Formula	Space group	System	Method	Result
SnCuP2	I-42d	(110) facet, film thickness 5.9 Å	PET-OMAD-S (machine-learned potential)	surface energy σ 0.81 J/m^2
NbK3O8	I-42m	neutral vacancy on the O sublattice (5-fold site), periodic cell with 24 atoms	HSEsol	calculated width of the largest electronic gap close to E_F 4.412 eV; calculated E_gap (HOMO-LUMO) 4.412 eV